First-principles data

| formula | symmetry | method | theoretical largest Eg near the Fermi energy [eV] | theoretical occupied-unoccupied gap [eV] |
|---|---|---|---|---|
| rhombohedral MgGeSn2O6 | R3 | HSE06 | 3.072 | 3.072 |